DFT results

bare W(100) slab, one impact of a neutral 15 eV He atom, incident along the normal, on a line that passes 1.16 Å from W at the top and 1.63 Å from W at the top, slab at 0 K, depths below the host's highest atom, negative above it; r2SCAN molecular dynamics (remark: one trajectory, not a mean); projectile kinetic energy at 58.7 fs 9.57 eV
bare Mo(110), one impact of a neutral 25 eV Ar atom, incident along the normal, aimed at a point 0.1 Å from the middle of the widest gap between the top atoms, on a line that passes 1.56 Å from Mo at the top and 1.72 Å from Mo at the top, slab at 0 K, depths below the host's highest atom, negative above it; r2SCAN molecular dynamics (remark: one trajectory, not a mean); projectile kinetic energy at 1.2 fs 25.03 eV; projectile kinetic energy at 7.1 fs 24.98 eV; projectile kinetic energy at 13 fs 24.62 eV; projectile kinetic energy at 19 fs 23.43 eV; projectile kinetic energy at 25.3 fs 19.57 eV; projectile kinetic energy at 32.8 fs 9.79 eV
bare Pt(111) slab, one impact of a neutral 6.8 eV Xe atom, incident at 45° from the normal, on a line that passes 1.37 Å from Pt at the top and 0.74 Å from Pt at the top, slab at 0 K, depths below the host's highest atom, negative above it; r2SCAN molecular dynamics (remark: one trajectory, not a mean); projectile kinetic energy at 1.3 fs 6.86 eV; projectile kinetic energy at 24 fs 6.89 eV; projectile kinetic energy at 44.4 fs 6.90 eV; projectile kinetic energy at 64.9 fs 6.79 eV; projectile kinetic energy at 85.6 fs 6.41 eV; projectile kinetic energy at 107.9 fs 4.33 eV
clean Si(100)-p(2×2) (buckled dimers) + 13.5 F/nm², one impact of a neutral 25 eV Ar atom, incident along the normal, aimed at a point 0.1 Å from the middle of the widest gap between the top atoms, on a line that passes 1.44 Å from F 0.5 Å below the top and 0.89 Å from Si 3.5 Å below the top, slab at 0 K, depths below the host's highest atom, negative above it; r2SCAN molecular dynamics (remark: one trajectory, not a mean); projectile kinetic energy at 1.2 fs 25.03 eV; projectile kinetic energy at 7.1 fs 25.00 eV; projectile kinetic energy at 13 fs 24.76 eV; projectile kinetic energy at 19 fs 23.69 eV; projectile kinetic energy at 25.2 fs 20.76 eV; projectile kinetic energy at 31.9 fs 18.85 eV
GaN(0001), with three Cl for every four top Ga atoms, one impact of a neutral 25 eV Ne atom, incident along the normal, on a line that passes 1.42 Å from Cl 1.8 Å above the top and 0.16 Å from Ga 0.1 Å below the top, slab at 0 K, depths below the host's highest atom, negative above it; r2SCAN molecular dynamics (remark: one trajectory, not a mean); projectile kinetic energy at 0.8 fs 25.00 eV; projectile kinetic energy at 5 fs 24.88 eV; projectile kinetic energy at 9.3 fs 23.97 eV; projectile kinetic energy at 13.7 fs 20.63 eV; projectile kinetic energy at 18.5 fs 17.74 eV; projectile kinetic energy at 23.5 fs 17.66 eV
bare Cu(111) slab, one impact of a neutral 25 eV Cl atom, incident along the normal, on a line that passes 0.71 Å from Cu at the top and 1.90 Å from Cu at the top, slab at 0 K, depths below the host's highest atom, negative above it; r2SCAN molecular dynamics (remark: one trajectory, not a mean); projectile kinetic energy at 0.7 fs 26.75 eV; projectile kinetic energy at 5.9 fs 27.69 eV; projectile kinetic energy at 11 fs 28.10 eV; projectile kinetic energy at 16.3 fs 20.76 eV; projectile kinetic energy at 19.1 fs 11.06 eV; projectile kinetic energy at 25.6 fs 8.36 eV
single MoS2 sheet, one impact of a neutral 5 eV Cl atom, incident along the normal, aimed at a point 0.1 Å from the highest Mo atom, on a line that passes 1.77 Å from S at the top and 1.80 Å from S at the top, slab at 0 K, depths below the host's highest atom, negative above it; r2SCAN molecular dynamics (remark: one trajectory, not a mean); projectile kinetic energy at 97.5 fs 1.93 eV; projectile kinetic energy at 116.5 fs 2.01 eV; projectile kinetic energy at 136 fs 1.80 eV; projectile kinetic energy at 156.6 fs 1.64 eV
fluorinated (-111) surface of monoclinic HfO2 with 18.3 fluorine atoms per square nanometer, one impact of a neutral 25 eV Ar atom, incident along the normal, aimed at a point 0.1 Å from the highest atom, which is F, on a line that passes 0.08 Å from F 1.8 Å above the top and 0.69 Å from Hf at the top, slab at 0 K, depths below the host's highest atom, negative above it; r2SCAN molecular dynamics (remark: the total energy wasn't well conserved; one trajectory, not a mean); projectile kinetic energy at 97.9 fs 0.37 eV
amorphous SiO2 with a free OH surface concentration of 1.4 × 10¹⁴ cm⁻², one impact of a neutral 25 eV Ar atom, incident along the normal, on a line that passes 1.52 Å from O 3.6 Å below the top and 1.12 Å from O 6.3 Å below the top, slab at 0 K, depths below the host's highest atom, negative above it; r2SCAN molecular dynamics (remark: the total energy wasn't well conserved; one trajectory, not a mean; a learned potential made the glass); projectile kinetic energy at 37.5 fs 19.01 eV; projectile kinetic energy at 44.3 fs 18.38 eV; projectile kinetic energy at 67.5 fs 1.88 eV; projectile kinetic energy at 129 fs 1.20 eV; projectile kinetic energy at 250.5 fs 1.36 eV; projectile kinetic energy at 372 fs 1.28 eV
graphite (0001), one impact of a neutral 36 eV Ar atom, incident along the normal, on a line that passes 0.08 Å from C at the top and 1.36 Å from C at the top, slab at 0 K, depths below the host's highest atom, negative above it; r2SCAN molecular dynamics (remark: one trajectory, not a mean); projectile kinetic energy at 1 fs 36.03 eV; projectile kinetic energy at 5.9 fs 35.78 eV; projectile kinetic energy at 10.9 fs 33.64 eV; projectile kinetic energy at 16.2 fs 24.24 eV; projectile kinetic energy at 21.7 fs 10.12 eV; projectile kinetic energy at 24.6 fs 4.95 eV